{"compound": "ordered Hf0.5Zr0.5O2", "space_group": "Pc, monoclinic", "system": "point defect Sb_Hf, spin magnetic moments of 1 and 0 μB in charge states -4 and -5, respectively", "method": "r2SCAN + one-dimensional multiphonon theory with HSE06 coupling", "remark": "one charge is never the lowest (negative U); the same atoms are lower as another defect; an unsure charge correction; the repulsion is overstated; such values missed their lab check badly, and real capture can be far faster", "electron capture cross-section σ_n at 300 K via direct multiphonon emission, defect charge q = -4 before capture [cm²]": 4e-23}